Calculations on IrAgRb2Cl6 (Fm-3m, No. 225) (gap: HSE06, wavelength: 589, thickness: 500) with PBE with spin-orbit coupling, by independent particles and with the shift to HSE06's gap, where absorption reaches 1 per μm yield a threshold energy hν for an absorption coefficient of 1 per μm including the spin-orbit interaction of 2.77 eV.